compound & system & theory & remark & result \\
\hline
amorphous SiO2 with 4.1 OH/nm² & bis(hexafluoroacetylacetonato)copper adsorbed on a full inhibitor layer of (dimethylamino)trimethylsilane (bound by SiMe3(NMe2) + H* → SiC3H9* + C2H7N; 2.8 per nm²), 1.45 nm² supercell & transition-state theory on optB88-vdW//r²SCAN+rVV10 & not checked against measurements; crowded by its periodic images; one patch of a glass that a learned potential made; the slab has a lower form; with estimated vibrations & Arrhenius desorption activation energy of the intact molecule at 250 °C 1.04 eV; log10 of the molecular desorption rate constant in s⁻¹ at 150 °C 6.1; log10 of the molecular desorption rate constant in s⁻¹ at 250 °C 8.5; log10 of the molecular desorption rate constant in s⁻¹ at 350 °C 10.1 \\
bare Ru(0001) & reaction [C2H5S]* + Hf(NMe2)4 → NMe2* + [C2H5S]Hf(NMe2)3 (Hf(NMe2)4 = tetrakis(dimethylamido)hafnium) at a full inhibitor layer of diethyl disulfide (bound by Et2S2 → 2 C2H5S*; 2.5 per nm²), 1.57 nm² cell, gas at 10 Pa & transition-state theory on rev-vdW-DF2//r²SCAN+rVV10 & not checked against measurements; from a constrained structure, not a true saddle; the separated products may be too high; with estimated vibrations & log10 of the site-normalized net reaction rate in s⁻¹ at 150 °C, with competing channels neglected -23.0; log10 of the site-normalized net reaction rate in s⁻¹ at 250 °C, with competing channels neglected -19.9; log10 of the site-normalized net reaction rate in s⁻¹ at 350 °C, with competing channels neglected -17.8 \\